DFT results

Al3GaSb3As [R3m] by DFT-PBEsol -> longitudinal speed of sound in a polycrystal 4.710 km/s, transverse speed of sound in a polycrystal 2.656 km/s, elastic Debye temperature 291.5 K